DFT results

amorphous-phase InGaZnO4, O atom (bonded to 2 In and 2 Ga; 3.71 Å from the defect) at an O vacancy holding two H (charge +2; as one H on metal and a hydroxyl; the missing O was bonded to 3 In and 1 Zn; nearest metals In at 1.8 Å, Zn at 2.0 Å, In at 2.4 Å, In at 2.6 Å and Ga at 3.5 Å)
functional: r²SCAN
remark: not checked against measurements; a learned potential made the glass; includes a lasting rearrangement of the glass; without the cell's charged background, about 0.2 eV higher per unit of positive charge; with the core hole its sign may differ
initial-state O 1s binding-energy shift (relative to its element's mean in the defect-free film): 0.66 eV
initial-state O 1s binding-energy shift (relative to the same atom without the defect): 0.05 eV